{"formula": "m-HfO₂(111) surface (P21/c phase)", "case": "bare, lowest termination found", "xc": "r²SCAN+rVV10", "remark": "not checked against measurements", "surface energy [J/m²]": 1.73}